* Zr3N2(105) surface (Immm, no. 71): r2SCAN+rVV10 surface energy γ 2.2 J/m^2
* Sr2Co3O8 (R-3m, no. 166): r2SCAN flatness of the Wulff construction 1, Wulff-averaged surface energy 0.782 J/m^2
* LiSr2Rh (R3m, no. 160): r2SCAN+rVV10 bulk modulus B0 22 GPa
* Li2NbOF5(010) surface (Cm, no. 8): HSE06, as a correction to r2SCAN+rVV10 ionization energy (HSE06) 8.97 eV, depth of the HSE06 conduction band minimum below the vacuum level 2.87 eV